Task: estimate the DFT (PBE) result for 8H-ZnS in P63mc.
Answer: harmonic mean of the directional hole effective masses 0.396 m0
As measured, ZnS (phase not stated) has a hole mass of 0.57 m_e (weighted average).

Q: What does DFT (r2SCAN) give for Ba2TiPbO6 in Amm2?
A: The electron band mass is 0.48 m0.

Q: What does MACE-MPA-0 (machine-learned potential) give for a nanosheet of cadmium(II) iodide (biaxially strained in plane by +1%)?
A: The lowest zone-center optical phonon frequency (negative if imaginary) is 43.42 cm^-1.

Q: What does DFT (PBE) give for In2GaAlN4 in P3m1 (P3m1-type order, 10% pairs of dissimilar atoms) (remark: doubtful: it includes the strain energy of another functional's geometry)?
A: The energy relative to the P3m1 ordering with 20% unlike pairs is -4.314 meV/atom.

Q: What does MACE-MPA-0 (machine-learned potential) give for Hf2GeSiO8 in Cmmm?
A: The enthalpy of formation is -2.89 eV/atom.

Q: What does PET-MAD-S 1.6 (machine-learned potential) give for In5Sb4As in Imm2 (remark: without LO-TO splitting)?
A: The ω_max(Γ) is 206 cm^-1.

Task: estimate the DFT (PBEsol) result for TaNiGeSi in Pmn21.
Answer: density ρ 9.841 g cm⁻³, mean NN distance 2.411 Å, a-axis length 3.701 Å, b-axis length 5.726 Å, length of lattice vector c 5.421 Å and average distance from the Ta site to its 12 nearest neighbors 2.830 Å

Q: What does SevenNet-0 (machine-learned potential) give for cubic SrVO3 (under biaxial strain of +2.4% in the (110) plane, other dimensions fixed)?
A: The total energy per atom referenced to zero strain is 12.17 meV/atom and the average of the two in-plane principal stresses (tension taken as positive) is 6.602 GPa.

Task: estimate the DFT (PBEsol) result for LaSc2S4Cl in P4/mmm.
Answer: enthalpy of formation -1.96 eV/atom

Task: estimate the MS2 result for a nanosheet of Nb2WMoS6Se2.
Answer: DOS within ~0.2 eV of EF 0.508 states/eV per atom

Q: What does rev-vdW-DF2 give for a nanosheet of aluminum nitride (biaxially strained in plane by +0.8%)?
A: The CBM depth below vacuum is 2.78 eV.

Q: What does DFT (PBE) give for BeZnO2 in P3m1 (-1.5% uniaxial deformation along [1-100])?
A: The average Poisson strain is 0.432 %.